{"compound": "FeNiAg2", "space_group": "#99", "method": "PBEsol+SOC", "magnetization M [Bohr magnetons per atom]": 0.84}
{"compound": "CdGeP2", "space_group": "#8", "method": "LDA", "remark": "doubtful: it includes the strain energy of another functional's geometry", "energy relative to the I-42d ordering [meV/atom]": 132.9}
{"compound": "TiW3CN3", "space_group": "#156", "method": "LDA", "remark": "doubtful: it includes the strain energy of another functional's geometry", "formation energy from the elements [eV per atom]": -0.68}
{"compound": "Cu9InSn2", "space_group": "#187", "method": "r²SCAN", "remark": "doubtful: it includes the strain energy of another functional's geometry", "formation energy from the elements [eV per atom]": 0.32}
{"compound": "TaOBr2I", "space_group": "#12", "method": "rev-vdW-DF2", "harmonic average of the effective mass of holes over crystal directions [m₀]": 2.105}
{"compound": "AgZnGaS3", "space_group": "#8", "system": "(001) in-plane biaxial strain of -1%", "method": "r2SCANh", "calculated smallest valence-to-conduction band gap at the same k-point [eV]": 1.951}
{"compound": "Y2Co5As2", "space_group": "P4/mmm", "method": "r²SCAN", "D(E) averaged from about 0.2 eV below to about 0.2 eV above EF [states/eV per atom]": 0.576, "spin polarization near the Fermi level [%]": -52.09, "max. atomic spin moment ms [Bohr magnetons]": 1.766}
{"compound": "YPt2B2C", "space_group": "#139", "method": "PET-OMat-S (machine-learned potential)", "lowest optical phonon frequency at Γ (imaginary shown as negative) [1/cm]": 64.77}
{"compound": "MgAg5Al4", "space_group": "#123", "method": "SevenNet-0 (machine-learned potential)", "formation energy from the elements [eV per atom]": -0.08}
{"compound": "Mg2Pb5S5Se2", "space_group": "#8", "system": "-3% strain along the [010] axis, no transverse cell relaxation", "method": "HSE06", "calculated smallest valence-to-conduction band gap at the same k-point [eV]": 1.192}
{"compound": "WTiTa2O8", "space_group": "Cm", "method": "PET-OMat-S (machine-learned potential)", "average volume per atom [Å3/atom]": 13.6}
{"compound": "Ir2Pb5", "space_group": "C2/c", "method": "HSE06", "formation energy from the elements [eV per atom]": 0.10}